Calculated properties

[GAM] D019 Ir3W, point defect Pd_W, on 1 of 6 sublattice sites: near-Fermi-level density of states (DOS, window half-width ≈ 0.4 eV) = 0.715 states/eV per atom
[MACE-MPA-0 (machine-learned potential)] BiPd14Pt in Amm2, point defect V_Pd^0 (site 6 of 7), 32 atoms per supercell, pure elements as reference: energy of formation = 0.74 eV
[r²SCAN+rVV10] CoSn2 in I4/mcm, (101) surface, 4.1 Å film: near-Fermi-level density of states (DOS, window half-width ≈ 0.2 eV) = 0.447 states/eV per atom, spin polarization around the Fermi energy = -9.64 %, max. atomic spin moment m_s = 1.409 μB
[HSE06] MnCa5P4 in Cm, (010)-oriented surface, 6.1 Å thick (remark: not the ground state): ionization energy = 3.54 eV
[HSE06] Al3Pt4Sc in R-3m, (11-20)-oriented surface, 4.3 Å thick: work function = 4.37 eV
[PBEsol] ZrHf2C2 in R-3m, point defect Nb_Zr, on 1 of 7 sublattice sites: near-Fermi-level density of states (DOS, window half-width ≈ 0.4 eV) = 0.483 states/eV per atom
[r²SCAN+D3(BJ)] TaSe3 in P21/m: near-Fermi-level density of states (DOS, window half-width ≈ 0.4 eV) = 0.171 states/eV per atom
[revPBE0+SOC] NbRbCl6 in R-3m, point defect Cs_Rb, doped with 25% cesium (remark: doubtful: it relaxed to a cell whose proportions differ from the given one's by over 8%): theoretical maximum bandgap in the neighbourhood of the Fermi energy = 4.210 eV, theoretical occupied-unoccupied gap = 4.210 eV
[r2SCAN] Zn2RbBO3Cl2 in R32, point defect Ge_B, on 1 of 4 sublattice sites: lattice constant a = 5.029 angstrom, c-axis lattice parameter = 26.86 angstrom, average distance from the dopant site to its 3 nearest neighbors = 1.767 angstrom, ΔV/V (per-atom volumes) = 0.411 %
[PET-MAD-S 1.6 (machine-learned potential)] Ga2In2BAs5 in I-4m2, point defect Bi_As (next to 4 Ga), on 1 of 25 sublattice sites: substitutional energy = 1.27 eV
[PBEsol] SnMgSr in Pnma, (010)-oriented surface, 9.7 Å thick: work function = 3.15 eV
[HSE06] AlAsS4 in I-4: volume per atom = 24.7 Å3/atom